First-principles data

RhPt3 (space group Pm-3m) by r²SCAN+D3(BJ)-ATM → average DOS within approximately ±0.2 eV of the Fermi level 1.693 states/eV per atom, average electron speed at the Fermi level 3.616 10⁵ m/s, direction-averaged Drude plasma frequency 8.210 eV, direction-averaged ρλ 3.703 10⁻¹⁶ Ω m²
MoV<sub>5</sub> (space group P-3m1, No. 164), +1.2% (0001) biaxial strain by DFT-r2SCAN → average DOS within approximately ±0.2 eV of the Fermi level 1.355 states/eV per atom, average in-plane normal stress (+ tensile, − compressive) 1.139 GPa